DFT results

1. La3BiO6 in R-3, No. 148, gap: own, wavelength: 532, height: 106: MPB, on r²SCAN with the gap of HSE06 min. pitch of two adjacent waveguides operating at 532 nm 824 nm
2. geikielite (MgTiO3) in R-3, No. 148: r²SCAN+rVV10 formation energy -3.29 eV per atom [lab value: formation enthalpy -1573 kJ/mol, or -3.2601 eV/atom (geikielite, rhombohedral, 298 K)]
3. LiTa3O8 in C2/c, (010) surface: r²SCAN surface energy per unit area 1.21 J/m²
4. Sr3Si6O9N4 in P3, No. 143: r²SCAN formation energy -2.63 eV per atom